Computed values

At the GGA-PBEsol level, t-phase Hf0.5Zr0.5O2 (P42/nmc) with 6.25% Ga (cation-site basis) and 1.56% compensating O vacancies (O-site basis) (film constrained in plane to the (001) net of the polar phase, biaxially strained by -1%, own lowest-energy orientation, alloy modeled by one Hf15Zr15Ga2O63 SQS) (remark: not checked against measurements) shows a shortest pseudocubic lattice parameter of 4.973 Å, an intermediate pseudocubic lattice constant of 5.068 Å and a pseudocubic long-axis length of 5.183 Å.

According to LDA, Ce-doped t-ZrO2 (P42/nmc, 12.5% Ce on cation sites) (film constrained in plane to the (001) net of the polar phase, biaxially strained by -2%, own lowest-energy orientation, alloy modeled by one Zr28Ce4O64 SQS) (remark: not checked against measurements) has a shortest pseudocubic lattice parameter of 4.967 Å, an intermediate pseudocubic lattice constant of 5.138 Å and a pseudocubic long-axis length of 5.151 Å.

At the LDA level, cation-anion co-doped m-HfO2 (P21/c), Ta on 6.25% of cation sites, N on 3.12% of anion sites (unstressed, disorder represented by a single Hf30Ta2O62N2 quasirandom cell) (remark: not checked against measurements) shows a shortest pseudocubic lattice parameter of 5.043 Å, an intermediate pseudocubic lattice constant of 5.129 Å and a pseudocubic long-axis length of 5.219 Å.

At the r2SCAN+rVV10 level, monoclinic (P21/c) Hf0.5Zr0.5O2 with Dy on 6.25% of the cation sites and compensating vacancies on 1.56% of the O sites (stress-free, one quasi-random Hf15Zr15Dy2O63 cell) (remark: not checked against measurements) shows a shortest pseudocubic lattice parameter of 5.149 Å, an intermediate pseudocubic lattice constant of 5.210 Å and a pseudocubic long-axis length of 5.311 Å.

At the r2SCAN+rVV10 level, vacancy-compensated Sr-doped HfO2 (monoclinic, P21/c) with 3.12% Sr on cation sites and 1.56% vacancies on O sites (film constrained in plane to the (001) net of the polar phase, biaxially strained by -3%, own lowest-energy orientation, alloy modeled by one Hf31SrO63 SQS) (remark: not checked against measurements) shows a shortest pseudocubic lattice parameter of 4.872 Å, an intermediate pseudocubic lattice constant of 5.086 Å and a pseudocubic long-axis length of 5.387 Å.

According to LDA, N-doped tetragonal (P42/nmc) ZrO2 with N on 3.12% of anion sites and charge-compensating O vacancies on 1.56% of O sites (Zr32O61N2 supercell in its lowest-energy orientation, clamped to the +2% biaxially strained (111) plane of the polar phase) (remark: not checked against measurements; the tetragonal cell is distorted, and is tetragonal only on average) has a shortest pseudocubic lattice parameter of 5.076 Å, an intermediate pseudocubic lattice constant of 5.084 Å and a pseudocubic long-axis length of 5.156 Å.

At the r2SCAN+rVV10 level, tetragonal (P42/nmc) HfO2 with Ce on 6.25% of the cation sites (clamped to the polar phase's (111) plane at -3% biaxial strain, in its own lowest orientation, one quasi-random Hf30Ce2O64 cell) (remark: not checked against measurements; the tetragonal cell is distorted, and is tetragonal only on average) shows a shortest pseudocubic lattice parameter of 5.127 Å, an intermediate pseudocubic lattice constant of 5.135 Å and a pseudocubic long-axis length of 5.267 Å.

According to LDA, antipolar o-ZrO2 (Pbca) doped with 12.5 cat.% Ta and with N on 6.25% of the anion sites (unstressed, disorder represented by a single Zr28Ta4O60N4 quasirandom cell) (remark: not checked against measurements) has a shortest pseudocubic lattice parameter of 4.967 Å, an intermediate pseudocubic lattice constant of 5.023 Å and a pseudocubic long-axis length of 5.193 Å.

At the LDA level, P42/nmc-phase ZrO2 with 3.12% Ge cation substitution and uncompensated vacancies on 3.12% of the O sites (unstressed, disorder represented by a single Zr31GeO62 quasirandom cell) (remark: not checked against measurements) shows a shortest pseudocubic lattice parameter of 5.033 Å, an intermediate pseudocubic lattice constant of 5.034 Å and a pseudocubic long-axis length of 5.093 Å.

At the r2SCAN+rVV10 level, vacancy-compensated B-doped HfO2 (monoclinic, P21/c) with 6.25% B on cation sites and 1.56% vacancies on O sites (unstressed, disorder represented by a single Hf30B2O63 quasirandom cell) (remark: not checked against measurements) shows a shortest pseudocubic lattice parameter of 5.100 Å, an intermediate pseudocubic lattice constant of 5.133 Å and a pseudocubic long-axis length of 5.302 Å.

According to GGA-PBEsol, monoclinic (P21/c) Hf0.5Zr0.5O2 with Ca on 6.25% of the cation sites and W on 6.25% of the cation sites (stress-free, one quasi-random Hf14Zr14Ca2W2O64 cell) (remark: not checked against measurements) has a shortest pseudocubic lattice parameter of 5.121 Å, an intermediate pseudocubic lattice constant of 5.198 Å and a pseudocubic long-axis length of 5.282 Å.

According to HSE, monoclinic (P21/c) HfO2 with Pb on 9.38% of the cation sites and compensating vacancies on 4.69% of the O sites (stress-free, one quasi-random Hf29Pb3O61 cell) (remark: not checked against measurements) has a shortest pseudocubic lattice parameter of 5.106 Å, an intermediate pseudocubic lattice constant of 5.223 Å and a pseudocubic long-axis length of 5.327 Å.

According to LDA, antipolar orthorhombic HfO2 (Pbca) with 6.25 cat.% La, 6.25 cat.% Gd and charge-compensating oxygen vacancies (3.12% of O sites) (unstressed, disorder represented by a single Hf28La2Gd2O62 quasirandom cell) (remark: not checked against measurements) has a shortest pseudocubic lattice parameter of 5.061 Å, an intermediate pseudocubic lattice constant of 5.070 Å and a pseudocubic long-axis length of 5.187 Å.

According to r2SCAN+rVV10, Ce-doped t-Hf0.5Zr0.5O2 (P42/nmc, 6.25% Ce on cation sites) (film constrained in plane to the (001) net of the polar phase, biaxially strained by -3%, own lowest-energy orientation, alloy modeled by one Hf15Zr15Ce2O64 SQS) (remark: not checked against measurements) has a shortest pseudocubic lattice parameter of 4.915 Å, an intermediate pseudocubic lattice constant of 5.112 Å and a pseudocubic long-axis length of 5.255 Å.

At the LDA level, Ce-doped antipolar orthorhombic Pbca ZrO2 with 6.25% of the cation sites occupied by Ce (film constrained in plane to the (111) net of the polar phase, biaxially strained by -3%, own lowest-energy orientation, alloy modeled by one Zr30Ce2O64 SQS) (remark: not checked against measurements) shows a shortest pseudocubic lattice parameter of 4.974 Å, an intermediate pseudocubic lattice constant of 5.002 Å and a pseudocubic long-axis length of 5.163 Å.

According to r²SCAN, tetragonal (P42/nmc) Hf0.5Zr0.5O2 with Y on 3.12% of the cation sites, Gd on 3.12% of the cation sites and compensating vacancies on 1.56% of the O sites (stress-free, one quasi-random Hf15Zr15YGdO63 cell) (remark: not checked against measurements) has a shortest pseudocubic lattice parameter of 5.095 Å, an intermediate pseudocubic lattice constant of 5.104 Å and a pseudocubic long-axis length of 5.195 Å.

At the LDA level, t-phase Hf0.5Zr0.5O2 (P42/nmc) with 3.12% Ba (cation-site basis) and 1.56% compensating O vacancies (O-site basis) (film constrained in plane to the (001) net of the polar phase, biaxially strained by -3%, own lowest-energy orientation, alloy modeled by one Zr16Hf15BaO63 SQS) (remark: not checked against measurements; the tetragonal cell is distorted, and is tetragonal only on average) shows a shortest pseudocubic lattice parameter of 4.849 Å, an intermediate pseudocubic lattice constant of 5.061 Å and a pseudocubic long-axis length of 5.217 Å.

At the GGA-PBEsol level, P42/nmc-phase Hf0.5Zr0.5O2 (tetragonal) (film constrained in plane to the (101) net of the polar phase, biaxially strained by 0%, own lowest-energy orientation, alloy modeled by one Hf16Zr16O64 SQS) (remark: not checked against measurements) shows a shortest pseudocubic lattice parameter of 5.034 Å, an intermediate pseudocubic lattice constant of 5.065 Å and a pseudocubic long-axis length of 5.182 Å.

At the LDA level, Ti-doped Pbcn HfO2 (6.25 cat.% Ti) (unstressed, disorder represented by a single Hf30Ti2O64 quasirandom cell) (remark: not checked against measurements) shows a shortest pseudocubic lattice parameter of 4.862 Å, an intermediate pseudocubic lattice constant of 5.125 Å and a pseudocubic long-axis length of 5.628 Å.

According to GGA-PBEsol, Sn-doped monoclinic Hf0.5Zr0.5O2 (P21/c) with 6.25% of cation sites substituted (film constrained in plane to the (111) net of the polar phase, biaxially strained by 0%, own lowest-energy orientation, alloy modeled by one Hf15Zr15Sn2O64 SQS) (remark: not checked against measurements; the monoclinic phase is strongly distorted) has a shortest pseudocubic lattice parameter of 5.065 Å, an intermediate pseudocubic lattice constant of 5.175 Å and a pseudocubic long-axis length of 5.397 Å.

At the GGA-PBEsol level, polar orthorhombic (Pca21) HfO2 with Si on 6.25% of the cation sites (film constrained in plane to the (001) net of the polar phase, biaxially strained by -2%, own lowest-energy orientation, alloy modeled by one Hf30Si2O64 SQS) (remark: not checked against measurements) shows a shortest pseudocubic lattice parameter of 4.888 Å, an intermediate pseudocubic lattice constant of 5.084 Å and a pseudocubic long-axis length of 5.159 Å.

According to r²SCAN, monoclinic P21/c HfO2 with uncompensated V_O on 1.56% of the O sites (Hf32O63 supercell in its lowest-energy orientation, clamped to the -2% biaxially strained (001) plane of the polar phase) (remark: not checked against measurements) has a shortest pseudocubic lattice parameter of 4.929 Å, an intermediate pseudocubic lattice constant of 5.140 Å and a pseudocubic long-axis length of 5.354 Å.

At the LDA level, monoclinic (P21/c) Hf0.5Zr0.5O2 with Gd on 3.12% of the cation sites and F on 1.56% of the anion sites (stress-free, one quasi-random Zr16Hf15GdO63F cell) (remark: not checked against measurements) shows a shortest pseudocubic lattice parameter of 5.083 Å, an intermediate pseudocubic lattice constant of 5.170 Å and a pseudocubic long-axis length of 5.239 Å.

At the LDA level, vacancy-compensated Y-doped Hf0.5Zr0.5O2 (monoclinic, P21/c) with 6.25% Y on cation sites and 1.56% vacancies on O sites (film constrained in plane to the (001) net of the polar phase, biaxially strained by +1%, own lowest-energy orientation, alloy modeled by one Hf15Zr15Y2O63 SQS) (remark: not checked against measurements) shows a shortest pseudocubic lattice parameter of 5.062 Å, an intermediate pseudocubic lattice constant of 5.211 Å and a pseudocubic long-axis length of 5.259 Å.

According to r²SCAN, tetragonal (P42/nmc) ZrO2 with Er on 6.25% of the cation sites and compensating vacancies on 1.56% of the O sites (clamped to the polar phase's (111) plane at 0% biaxial strain, in its own lowest orientation, one quasi-random Zr30Er2O63 cell) (remark: not checked against measurements) has a shortest pseudocubic lattice parameter of 5.104 Å, an intermediate pseudocubic lattice constant of 5.114 Å and a pseudocubic long-axis length of 5.221 Å.

At the r2SCAN+rVV10 level, tetragonal (P42/nmc) Hf0.5Zr0.5O2 with Dy on 18.8% of the cation sites and compensating vacancies on 4.69% of the O sites (stress-free, one quasi-random Hf13Zr13Dy6O61 cell) (remark: not checked against measurements; the tetragonal cell is distorted, and is tetragonal only on average; nearer to cubic than to tetragonal) shows a shortest pseudocubic lattice parameter of 5.130 Å, an intermediate pseudocubic lattice constant of 5.140 Å and a pseudocubic long-axis length of 5.141 Å.

According to r2SCAN+rVV10, antipolar orthorhombic (Pbca) HfO2 with Gd on 6.25% of the cation sites and Ta on 6.25% of the cation sites (stress-free, one quasi-random Hf28Gd2Ta2O64 cell) (remark: not checked against measurements) has a shortest pseudocubic lattice parameter of 5.010 Å, an intermediate pseudocubic lattice constant of 5.064 Å and a pseudocubic long-axis length of 5.230 Å.

At the GGA-PBEsol level, monoclinic (P21/c) HfO2 with Pr on 6.25% of the cation sites and compensating vacancies on 1.56% of the O sites (stress-free, one quasi-random Hf30Pr2O63 cell) (remark: not checked against measurements) shows a shortest pseudocubic lattice parameter of 5.122 Å, an intermediate pseudocubic lattice constant of 5.213 Å and a pseudocubic long-axis length of 5.287 Å.

According to r²SCAN, C-doped monoclinic HfO2 (P21/c) with 6.25% of cation sites substituted (unstressed, disorder represented by a single Hf30C2O64 quasirandom cell) (remark: not checked against measurements) has a shortest pseudocubic lattice parameter of 5.143 Å, an intermediate pseudocubic lattice constant of 5.148 Å and a pseudocubic long-axis length of 5.306 Å.

According to LDA, t-phase (P42/nmc) Hf0.5Zr0.5O2 with Y and Ge dopants on 12.5% and 6.25% of the cation sites and compensating vacancies on 3.12% of the O sublattice (unstressed, disorder represented by a single Hf13Zr13Y4Ge2O62 quasirandom cell) (remark: not checked against measurements) has a shortest pseudocubic lattice parameter of 5.035 Å, an intermediate pseudocubic lattice constant of 5.069 Å and a pseudocubic long-axis length of 5.084 Å.

According to GGA-PBEsol, tetragonal (P42/nmc) ZrO2 with Al on 6.25% of the cation sites and compensating vacancies on 1.56% of the O sites (clamped to the polar phase's (111) plane at +1% biaxial strain, in its own lowest orientation, one quasi-random Zr30Al2O63 cell) (remark: not checked against measurements) has a shortest pseudocubic lattice parameter of 5.068 Å, an intermediate pseudocubic lattice constant of 5.070 Å and a pseudocubic long-axis length of 5.198 Å.

At the GGA-PBEsol level, Ce-doped antipolar orthorhombic Pbca Hf0.5Zr0.5O2 with 3.12% of the cation sites occupied by Ce (unstressed, disorder represented by a single Zr16Hf15CeO64 quasirandom cell) shows a shortest pseudocubic lattice parameter of 5.022 Å, an intermediate pseudocubic lattice constant of 5.072 Å and a pseudocubic long-axis length of 5.242 Å.